crystal & case & theory & remark & result \\
\hline
H at an interstitial site in amorphous Sn-Zn oxide (Sn:Zn = 1:2 at. ratio) & 154-atom sample no. 3 & HSE06 (relaxed in HSE06) & a learned potential made the glass; not checked against measurements; the RPA puts such levels lower in energy & conduction band minimum minus the (+1/-1) transition level from the lowest formation energy over sites in each charge state (only the hydride included for -1) -0.75 eV; +1/-1 transition level depth below the conduction band edge, from the global-minimum site of each charge state -0.23 eV \\
bixbyite-structure Y$_2$O$_3$(111) surface hydroxylated with 3.1 bridge-bonded OH per nm² & reaction O-H* + Y(EtCp)3 → O-Y(EtCp)2* + EtCpH (first ligand exchange), 1.94 nm² cell & r²SCAN+rVV10 & this method missed its lab check on barriers & ΔE$_{TS}$ with reactants at infinite separation as reference -0.88 eV; ΔE‡_rev (adsorbed products) 0.59 eV \\